DFT results

At the HSE06 on r2SCAN geometries level, an O atom (bonded to 2 In and 1 Ga at 1.82 to 2.14 Å) in amorphous In-Ga oxide (In:Ga = 3:1) (defect-free, quenched sample 8) (remark: such values missed their lab check; a learned potential made the glass) shows a C_Q(¹⁷O) of 5.95 MHz.

At the HISS + transition-state theory with a kT/h prefactor level, an O vacancy near the interface of HfO2 on Si(001) (6.5 Å into the amorphous HfO2 from interface 1, the upper (001) face of Si against HfO2, total charge +1, reaction: H in the O vacancy → the vacancy + H on a nearby anion) (remark: one path at one site in one model; not checked against measurements) shows a log10 of the forward rate constant (s⁻¹) from the ZPE-corrected barrier at 125 °C of -19.4 and a log10 of the forward rate constant (s⁻¹) from the ZPE-corrected barrier at 400 °C of -6.0.

According to PBE0-D3(BJ) on r2SCAN+rVV10 geometries, the reaction Si-C + H2S → Si-SH + H-C of one molecule with one Si-C bond in SiCO glass without hydrogen (carbon content 9 at.%, represented by Si42C10O64) (one typical bond, r(Si–C) = 1.93 Å, CN(attacked Si) = 2 O + 2 C, CN(leaving C) = 4 Si, θ at C = 108°, 111°, 127° relative to the bond) (remark: the glass is a bond-switching model) has a theoretical E_g(Γ) before the molecule arrives of 7.16 eV, a theoretical E_g(Γ) of the cell in the reactant complex of 5.99 eV, a theoretical HOMO–LUMO gap of the transition-state cell at Γ of 5.50 eV and a theoretical Γ-point band gap of the product supercell of 6.26 eV.

According to r2SCAN meta-GGA, the nearest metal to an H on metal at interstitial H (charge -1) in amorphous ternary oxide containing indium and gallium in a mole ratio of 2 to 1 (remark: such values missed their lab check; a learned potential made the glass; some sites aren't minima in HSE06; some sites include a lasting rearrangement of the glass; most sites probably have a lower form) has a ⁷¹Ga QCC magnitude (C_Q), avg. of 11 sites where the metal is Ga of 17.0 MHz, a magnitude of the weakest ⁷¹Ga NMR quadrupolar coupling C_Q among 11 such Ga sites of 7.4 MHz, a maximum absolute ⁷¹Ga quadrupolar coupling constant C_Q among 11 sites where that atom is Ga of 29.1 MHz, a site-to-site variation (1σ) in the magnitude of the ⁷¹Ga nuclear quadrupole coupling constant C_Q among 11 gallium sites of 7.7 MHz, a ⁷¹Ga mean absolute C_Q over 5 sites bonded to 3 O and 1 H of 21.2 MHz and a ⁷¹Ga mean absolute C_Q over 5 sites bonded to 4 O and 1 H of 13.9 MHz.

According to PBEsol (partly with r2SCAN force constants) + T-matrix and Boltzmann transport, interstitial Fe in C (Fd-3m) (charge +2, no free-carrier scattering, 1e20 defects/cm³) (remark: the same calculation in r2SCAN missed its lab check on dopants that give free carriers; from a small supercell, whose images affect the defect strongly) has a relative lowering of the 300 K lattice thermal conductivity of 85 % and a defect contribution to the thermal resistivity at 300 K of 2.4 m K/kW.

According to detailed balance with unit sticking on rev-vdW-DF2, CH3N(CH3)CH2C(CH3)O adsorbed on Al/Cu-terminated η2-CuAl(001) (axes b < c < a) (remark: this method missed its lab check on binding energies) has a log10 of the thermal desorption rate constant k_des in s⁻¹ at 200 °C of -8.7, a log10 of the thermal desorption rate constant k_des in s⁻¹ at 300 °C of -3.6 and a log10 of the thermal desorption rate constant k_des in s⁻¹ at 400 °C of -0.1.

At the r2SCAN on r2SCAN+rVV10 geometries level, a C atom (in C8H17FeN2; bonded to H, N and 2 C; one of 2 alike) of the adsorbed product of the step O-H* + Fe(iPr-amd)2 → O-Fe(iPr-amd)* + HiPr-amd (iPr-amd = N,N'-diisopropylacetamidinato) on SiO2(101) (α-cristobalite, single SiOH: 4.9 nm⁻²) (adsorption density 0.61 nm⁻²) (remark: the product may have lower forms) shows a C Bader charge (ground state) of 0.39 e and a difference between the highest and lowest initial-state C 1s shifts of like atoms of 0.20 eV.

At the HSE06 hybrid DFT level, F incorporated on the O sublattice adjacent to Y incorporated on the Hf sublattice in HfO4Zr (Pc) (polar orthorhombic phase, Hf and Zr in alternate (001) planes, charge -1, spin 1/2, on the O site with 1 Hf and 2 Zr at a mean 2.11 Å, about C1 symmetry, nucleus: Hf with 7 O at 2.06 to 2.23 Å, 3.39 Å from the atom with the most spin) (remark: hardly checked against measurements for such a metal; this charge is never the stable one; the isotropic part lacks core polarization) shows a hafnium-177 hyperfine interaction tensor eigenvalue closest to zero of 26.1 MHz, a principal component of A(¹⁷⁷Hf) with the second-largest magnitude of 28.2 MHz and a largest-magnitude principal value of the ¹⁷⁷Hf hyperfine tensor of 28.9 MHz.

According to HSE06 on r2SCAN geometries, a Ga atom (bonded to 4 O and 1 H; to 4 O without the defect; 1.76 Å from the defect) at an O vacancy with one H 4.0 Å away (charge +1; as H on metal; the missing O was bonded to 3 Ga; the metals nearest to the vacant site are Ga at 1.7 Å, Ga at 2.1 Å, Ga at 2.4 Å, Ga at 3.0 Å and Ga at 3.4 Å) in amorphous ternary oxide containing gallium and zinc in a mole ratio of 5 to 1 (remark: such values missed their lab check; a learned potential made the glass; includes a lasting rearrangement of the glass) has a ⁷¹Ga quadrupolar coupling constant C_Q of 22.4 MHz.

According to HSE06 hybrid DFT, N incorporated on the O sublattice adjacent to N incorporated on the O sublattice in zircon (O4SiZr) (charge -1, spin 1/2, about C1 symmetry, nucleus: N with 1 Si at 1.71 Å and 2 Zr at 2.16 to 2.26 Å, part of the defect and with the most spin) (remark: this charge is never the stable one) has a smallest-magnitude principal value of the ¹⁴N hyperfine tensor of -12.6 MHz, a ¹⁴N principal hyperfine coupling constant (middle by magnitude) of -14.0 MHz, a ¹⁴N HFC tensor principal value of greatest magnitude of 93.0 MHz and a part of the ¹⁴N hyperfine constant a_iso due to core-electron spin polarization of -35.5 MHz.

According to r2SCAN+rVV10//rev-vdW-DF2, CF3CO adsorbed on the Ir (100) facet (remark: the same calculation in rev-vdW-DF2 missed its lab check) has an E_form using H2O, CH4, HF and H2 gases as references of 3.20 eV.

According to r2SCAN meta-GGA, Rh on N's site in MoN (Pnma) (rich limits set by the pure elements or spontaneous vacancies, ignoring other compounds) (remark: not checked against measurements; the perfect host can distort, which makes this less sure) has a Rh impurity formation energy in the Mo-rich limit, referenced to bulk Rh of 4.96 eV and a Rh impurity formation energy in the N-rich limit, referenced to bulk Rh of 5.98 eV.

At the HSE06 (relaxed in HSE06) level, H interstitial defect in amorphous SnO2 (simulation cell of 156 atoms, sample ID 2, Fermi level at the conduction band bottom, energies vs. ½H2) (remark: a learned potential made the glass; not checked against measurements; includes a lasting rearrangement of the glass) shows a ΔE_f of OH adjacent to two trapped electrons at its lowest-energy site (q = -1) of -0.79 eV.

At the rev-vdW-DF2 level, AlH3(N(CH3)3) adsorbed on Al-terminated Al3Ta(110) precovered with 15.1 F per nm² (1.4 nm² cell) (remark: the surface itself rearranges; the layer rearranges into a lower form than its reference; an adsorbed state may be short-lived; the layer has a lower arrangement that the search missed; the search may have missed a lower arrangement of the layer; may include a further rebuilding of the surface) shows a shortest H-Al distance (adsorbate H, surface Al) of 1.78 Å, an Al–N bond distance in the adsorbate of 2.13 Å, a maximum C–N bond distance in the adsorbate of 1.49 Å and a maximum Al–H bond distance in the adsorbate of 1.68 Å.

According to HSE06 hybrid DFT, As incorporated on the N sublattice adjacent to Mn incorporated on the Ga sublattice in wurtzite GaN (P63mc) (charge +1, spin 3/2, about Cs symmetry, nucleus: Mn with 3 N at 1.89 to 1.90 Å and 1 As at 2.28 Å, part of the defect and with the most spin) has an integrated spin magnetization in the atom's Voronoi volume of 3.240 electrons, a s-projected spin magnetization within the atom's PAW sphere of 0.027 electrons, a N_p↑ − N_p↓ in the atom's PAW sphere of 0.028 electrons and an integrated d spin density inside the atomic PAW sphere of 3.127 electrons.

According to r2SCAN with HSE06 band edges, Bi incorporated on the Sc sublattice in cubic O3Sc2 (Wyckoff 8a site, 6-fold coordinated by O, mean neighbour distance 2.12 Å) (remark: such peaks were too low in GaN) has a vertical emission energy for radiative electron capture by the +2 state of 2.48 eV.